Calculated properties

r²SCAN predicts that Mg₂Mn₁₂P₇ (P6̄, no. 174) has a cell volume per atom of 13 Å³ per atom.
r2SCAN+U predicts that RbPuV₂O₈ (C2/m, no. 12) has a cell volume per atom of 18 Å³ per atom.